When the HF-assisted oxidation by H2O2 in water of the Ge-Si bond in a GeH2(OH)-SiH3 cluster representing SiGe (3 further explicit waters, etchant at 1 mol/L, its parts already together, multistep oxidation) is calculated with PBE0-D3(BJ)/SMD//B3LYP-D4 (remark: this method missed its lab check; ωB97M-V's barriers for Ge and SiGe are far above those from measured etch rates), the Gibbs energy of activation at 25 °C taken as the largest increase from the reactants or any preceding minimum is 79.7 kJ/mol and the log10 of the per-bond transition state theory rate in s⁻¹ at 25 °C with 1 M preformed etchant complex is -1.2.
We ran r2SCAN-D4/SMD//B3LYP-D4 on the aqueous oxidation of the Si-Ge bond of SiH2(OH)-GeH3 (a cluster model of SiGe) by H2O2 with F⁻ (3 further explicit waters, etchant at 1 mol/L, its parts already together, an alternative to the lowest path found, multistep oxidation) (remark: this method missed its lab check; ωB97M-V's barriers for Ge and SiGe are far above those from measured etch rates) and found that its Gibbs energy of activation at 25 °C taken as the largest increase from the reactants or any preceding minimum is 34.8 kJ/mol.
When Ge–Sn bond oxidation by peracetic acid in water (Ge(OH)3–SnH3 cluster model of GeSn) (3 further explicit waters, etchant at 1 mol/L, an alternative to the lowest path found, multistep oxidation) is calculated with LC-ωPBE-D3(BJ)/SMD//B3LYP-D4 (remark: this method missed its lab check), the Gibbs energy of activation at 25 °C taken as the largest increase from the reactants or any preceding minimum is 133.2 kJ/mol.
We ran PBE0-D3(BJ)/SMD//B3LYP-D4 on the reaction of Si(OH)3–OSi(OSiH3)3 (model compound for SiO2) with HF and the H3O⁺ ion that cleaves the Si–O linkage in water (3 further explicit waters, etchant at 1 mol/L, its parts already together, an alternative to the lowest path found, associative path) (remark: this method missed its lab check) and found that its Gibbs energy of activation at 25 °C taken as the largest increase from the reactants or any preceding minimum is 60.9 kJ/mol.
When the aqueous Si-N bond scission in Si(OSiH3)(NH2)2-NHSiH3, a silicon oxynitride cluster, by 2 HF (3 further explicit waters, etchant at 1 mol/L, its parts already together, associative path) is calculated with r2SCAN-D4/SMD//B3LYP-D4 (remark: this method missed its lab check; probably overstates the barrier, as another protonated group would leave first; another path, with a much lower barrier, may be taken instead; ωB97M-V's Si-N barriers are far below those from measured etch rates), the Gibbs energy of activation at 25 °C taken as the largest increase from the reactants or any preceding minimum is 25.5 kJ/mol and the log10 of the per-bond transition state theory rate in s⁻¹ at 25 °C with 1 M preformed etchant complex is 8.3.
We ran PBE0-D3(BJ)/SMD//B3LYP-D4 on the attack of the HO2⁻ anion on the Si-N bond of the silicon nitride model cluster Si(NHSiH3)(OH)2-NHSiH3 in aqueous solution, cleaving it with the O-O bond of the anion preserved (3 further explicit waters, etchant at 1 mol/L, associative path) (remark: this method missed its lab check; ωB97M-V's Si-N barriers are far below those from measured etch rates) and found that its Gibbs energy of activation at 25 °C taken as the largest increase from the reactants or any preceding minimum is 61.2 kJ/mol and its log10 of the Eyring rate constant per bond (s⁻¹) at 25 °C and 1 M etchant is 2.1.
When the breaking of the Ge-O bond in a cluster model of GeO2, Ge(OH)3-OGe(OH)3, on reaction with H3PO4 in the aqueous phase (1 further explicit water, etchant at 1 mol/L, associative path) is calculated with PBE0-D3(BJ)/SMD//B3LYP-D4 (remark: this method missed its lab check), the Gibbs energy of activation at 25 °C taken as the largest increase from the reactants or any preceding minimum is 46.3 kJ/mol and the log10 of the Eyring rate constant per bond (s⁻¹) at 25 °C and 1 M etchant is 4.7.
We ran r2SCAN-D4/SMD//B3LYP-D4 on Si–F bond scission via acid hydrolysis with H3O⁺(aq) in the post-halogen-etch silicon model cluster Si(SiH3)3–F (6 further explicit waters, etchant at 1 mol/L, an alternative to the lowest path found, associative path) (remark: this method missed its lab check; rough, as a constrained structure stands in for a saddle; probably too high, as the hydronium must stay beside the bond) and found that its Gibbs energy of activation at 25 °C taken as the largest increase from the reactants or any preceding minimum is 66.9 kJ/mol.
When H2PO4⁻-mediated Si–N bond scission in the SiCN model cluster Si(CH3)3-NHSiH3 in water (3 further explicit waters, etchant at 1 mol/L, direct path with no adduct) is calculated with PBE0-D3(BJ)/SMD//B3LYP-D4 (remark: this method missed its lab check; ωB97M-V's Si-N barriers are far below those from measured etch rates), the Gibbs energy of activation at 25 °C taken as the largest increase from the reactants or any preceding minimum is 88.2 kJ/mol and the log10 of the Eyring rate constant per bond (s⁻¹) at 25 °C and 1 M etchant is -2.7.
We ran r2SCAN-D4/SMD//B3LYP-D4 on the aqueous reaction Si(NHSiH3)2(NH2)-NHSiH3 + F⁻ + NH4⁺ (Si–N cleavage, silicon nitride cluster model) (3 further explicit waters, etchant at 1 mol/L, its parts already together, associative path) (remark: this method missed its lab check; probably overstates the barrier, as another protonated group would leave first; ωB97M-V's Si-N barriers are far below those from measured etch rates) and found that its Gibbs energy of activation at 25 °C taken as the largest increase from the reactants or any preceding minimum is 47.8 kJ/mol and its log10 of the per-bond transition state theory rate in s⁻¹ at 25 °C with 1 M preformed etchant complex is 4.4.
When HF2⁻-mediated Ti–O bond scission in the TiO2 model cluster Ti(OH)3-OTi(OH)3 in water (4 further explicit waters, etchant at 1 mol/L, a path on which the metal first binds the new group) is calculated with LC-ωPBE-D3(BJ)/SMD//B3LYP-D4 (remark: this method missed its lab check; the metal has fewer neighbors than in many solids, so may react far more easily than its film; the metal may hold too few waters; ωB97M-V's barriers on metals are below measured ones; forms with a further bridge, which can be much lower, were left out), the Gibbs energy of activation at 25 °C taken as the largest increase from the reactants or any preceding minimum is 35.6 kJ/mol and the log10 of the Eyring rate constant per bond (s⁻¹) at 25 °C and 1 M etchant is 6.6.
We ran ωB97M-V/SMD//B3LYP-D4 on HF2⁻-mediated Zr–O bond scission in the ZrO2 model cluster Zr(OH)3-OZr(OH)3 in water (1 further explicit water, etchant at 1 mol/L, a path on which the metal first binds the new group) (remark: this method missed its lab check; the metal has fewer neighbors than in many solids, so may react far more easily than its film; the metal may hold too few waters; with so few waters the barrier may be far off; ωB97M-V's barriers on metals are below measured ones; forms with a further bridge, which can be much lower, were left out) and found that its Gibbs energy of activation at 25 °C taken as the largest increase from the reactants or any preceding minimum is 59.7 kJ/mol and its log10 of the Eyring rate constant per bond (s⁻¹) at 25 °C and 1 M etchant is 2.3.
We ran r2SCAN-D4/SMD//B3LYP-D4 on water attack on cluster-modeled SiCN (SiF3-N(CH3)2) with Si-N bond rupture in aqueous solution (3 further explicit waters, in pure water, associative path) (remark: this method missed its lab check; ωB97M-V's Si-N barriers are far below those from measured etch rates) and found that its Gibbs energy of activation at 25 °C taken as the largest increase from the reactants or any preceding minimum is 39.5 kJ/mol and its common logarithm of the transition-state theory (TST) rate per bond per second in pure water at 25 °C is 5.9.
We ran r2SCAN-D4/SMD//B3LYP-D4 on the breaking of the Ti-O bond in a cluster model of TiO2, Ti(OH)3-OTi(OH)3, on reaction with H3PO4 in the aqueous phase (4 further explicit waters, etchant at 1 mol/L, a path on which the metal first binds the new group) (remark: this method missed its lab check; a lower path may exist; the metal has fewer neighbors than in many solids, so may react far more easily than its film; the metal may hold too few waters; ωB97M-V's barriers on metals are below measured ones; forms with a further bridge, which can be much lower, were left out) and found that its Gibbs energy of activation at 25 °C taken as the largest increase from the reactants or any preceding minimum is 50.3 kJ/mol and its log10 of the Eyring rate constant per bond (s⁻¹) at 25 °C and 1 M etchant is 4.0.
When HF2⁻ etching of the Sn–O bond in Sn(OH)3–OGa(OH)2(H2O) in aqueous solution, as a cluster model of an oxide of In, Ga, Zn or Sn such as IGZO or ITO (3 further explicit waters, etchant at 1 mol/L, a path on which the metal first binds the new group) is calculated with PBE0-D3(BJ)/SMD//B3LYP-D4 (remark: this method missed its lab check; the metal has fewer neighbors than in many solids, so may react far more easily than its film; the metal may hold too few waters; ωB97M-V's barriers on metals are below measured ones; forms with a further bridge, which can be much lower, were left out), the Gibbs energy of activation at 25 °C taken as the largest increase from the reactants or any preceding minimum is 33.4 kJ/mol and the log10 of the Eyring rate constant per bond (s⁻¹) at 25 °C and 1 M etchant is 6.9.
We ran ωB97M-V/C-PCM//B3LYP-D4 on the cleavage of the Si–N bond in the silicon nitride model cluster Si(NH2)F2-NHSiH3 by aqueous OH⁻ in the presence of N(CH3)4⁺ (3 further explicit waters, etchant at 1 mol/L, its parts already together, associative path) (remark: this method missed its lab check; ωB97M-V's Si-N barriers are far below those from measured etch rates) and found that its Gibbs energy of activation at 25 °C taken as the largest increase from the reactants or any preceding minimum is 70.1 kJ/mol and its log10 of the per-bond transition state theory rate in s⁻¹ at 25 °C with 1 M preformed etchant complex is 0.5.